Simulation summary

Nb1 O16 Ti7 (No. 71) / r2SCANh / formation enthalpy: -3.3 eV/atom
Mn1 N3 Zr2 (No. 71) / r2SCAN meta-GGA / formation enthalpy: -1.5 eV/atom
Ge1 Pd5 Sb1 (No. 173) / r2SCAN+rVV10 / formation enthalpy: -0.5 eV/atom
CaLaFeTiO6 (P21) / r2SCAN meta-GGA / formation enthalpy: -3.1 eV/atom
Al2S3 (R-3m) / r2SCAN+rVV10 / formation enthalpy: -1.2 eV/atom; vs experimental value: Al2S3 (P61): formation enthalpy = -172.9 kcal/mol, or -1.5 eV/atom (298 K, combustion microbomb calorimetry)
ordered Hg₀.₅Cd₀.₅Te (No. 160) / r2SCAN+rVV10 / formation enthalpy: -0.3 eV/atom
nickel perchlorate (Ni(ClO₄)₂) (No. 148) / rev-vdW-DF2 / formation enthalpy: 0.0 eV/atom
Ag1 O2 Pd1 (No. 10) / r2SCAN meta-GGA / formation enthalpy: -0.4 eV/atom
Hf3 Sb3 Ti2 (No. 193) / r2SCAN meta-GGA / formation enthalpy: -0.6 eV/atom
Hf3TiN2 (Pm) / r2SCAN meta-GGA / formation enthalpy: -1.4 eV/atom
tetragonal thallium indium ditelluride / r2SCAN meta-GGA / formation enthalpy: -0.5 eV/atom
gallium orthophosphate (GaPO₄) (No. 82), non-spin-polarized / r2SCAN meta-GGA / formation enthalpy: -2.3 eV/atom; vs experimental value: GaPO4 (trigonal, P3121): formation enthalpy = -1413 kJ/mol
chalcopyrite ZGP (No. 122) / r2SCAN+rVV10 / formation enthalpy: -0.3 eV/atom; vs experimental value: formation enthalpy = -96.7 kJ/mol
Ce2 Cu1 Ge3 (No. 187) / r2SCAN+rVV10 / formation enthalpy: -0.7 eV/atom
La2GaN (C2/m), no spin / r2SCAN meta-GGA / formation enthalpy: -1.0 eV/atom
tetragonal zinc phosphide, non-spin-polarized / r2SCAN meta-GGA / formation enthalpy: -0.3 eV/atom; vs experimental value: Zn3P2 (P42/nmc): formation enthalpy = -165.3 kJ/mol (298 K)
Au2 Mn1 (No. 139) / r2SCAN meta-GGA / formation enthalpy: -0.3 eV/atom
Ni3 Pt1 (No. 47) / r2SCAN meta-GGA / formation enthalpy: -0.1 eV/atom
Nd1 Te4 Tl1 (No. 125) / HSE06+D3 / formation enthalpy: -0.9 eV/atom
LaAu3Sn2 (P6/mmm) / r2SCAN meta-GGA / formation enthalpy: -0.3 eV/atom
Pt7 Sb1 (No. 225) / r2SCAN meta-GGA / formation enthalpy: -0.1 eV/atom
B1 Cr3 O6 (No. 62) / r2SCAN meta-GGA / formation enthalpy: -2.5 eV/atom
Ca5Ni2Sb (I4/mcm) / r2SCAN meta-GGA / formation enthalpy: -0.4 eV/atom
Fe4Pt5Zn (C2/m) / r2SCAN meta-GGA / formation enthalpy: -0.4 eV/atom